Computed values

We ran GGA-PBEsol on NbAu4 in I4/m and found that its second-order elastic constant C44 is 43.05 GPa, its Poisson's ratio (Hill) is 0.420, its isotropic aggregate VP is 3.676 km s⁻¹, its transverse wave speed cT in a polycrystalline solid is 1.365 km s⁻¹ and its elastic Debye temperature θD is 179.6 K. When Cu15In4 in P4/mmm, No. 123 is calculated with PET-MAD-S 1.6 (machine-learned potential), the second-order elastic constant C44 is 55.12 GPa and the Poisson's ratio (Hill) is 0.355. We ran PET-OMAD-S (machine-learned potential) on Zr2WGe2 in P4/mbm, No. 127 and found that its second-order elastic constant C44 is 109.0 GPa, its Poisson's ratio (Hill) is 0.259, its isotropic aggregate VP is 5.372 km s⁻¹, its transverse wave speed cT in a polycrystalline solid is 3.065 km s⁻¹ and its elastic Debye temperature θD is 392.0 K. We ran GGA-PBEsol on Be4FeSi in F-43m, No. 216 and found that its second-order elastic constant C44 is 150.0 GPa and its Poisson's ratio (Hill) is 0.153. When TiCu2 in P6/mmm, No. 191 is calculated with PET-OMat-S (machine-learned potential), the second-order elastic constant C44 is 37.56 GPa, the Poisson's ratio (Hill) is 0.306, the isotropic aggregate VP is 5.450 km s⁻¹, the transverse wave speed cT in a polycrystalline solid is 2.884 km s⁻¹ and the elastic Debye temperature θD is 405.9 K. We ran SevenNet-l3i5 (machine-learned potential) on Sc3Pt2Ag3 in P-62m, No. 189 and found that its second-order elastic constant C44 is 30.04 GPa, its Poisson's ratio (Hill) is 0.359, its isotropic aggregate VP is 4.053 km s⁻¹, its transverse wave speed cT in a polycrystalline solid is 1.899 km s⁻¹ and its elastic Debye temperature θD is 236.1 K. We ran MACE-MPA-0 (machine-learned potential) on BaGeAs in P-6m2, No. 187 and found that its second-order elastic constant C44 is 22.36 GPa and its Poisson's ratio (Hill) is 0.390. When Al2TeSe4 in I4/m is calculated with PET-OMat-S (machine-learned potential), the second-order elastic constant C44 is 20.08 GPa, the Poisson's ratio (Hill) is 0.080, the isotropic aggregate VP is 3.269 km s⁻¹, the transverse wave speed cT in a polycrystalline solid is 2.209 km s⁻¹ and the elastic Debye temperature θD is 234.8 K.